Calculations on Ce2UAs2N2 (space group C2/m) with r²SCAN yield a principal EFG component Vzz at the As site of 3.97 ×10²¹ V/m², an EFG asymmetry parameter η at the As site of 0.13, a magnitude of the As quadrupole coupling constant of 29.8 MHz, a highest nuclear quadrupole resonance frequency of arsenic of 15.0 MHz, a principal EFG component Vzz at the N site of -0.86 ×10²¹ V/m² and an EFG asymmetry parameter η at the N site of 0.42.
Calculations on Cs2CrPu3O12 (space group R-3m) with HSE yield a theoretical electronic band gap of 1.9 eV.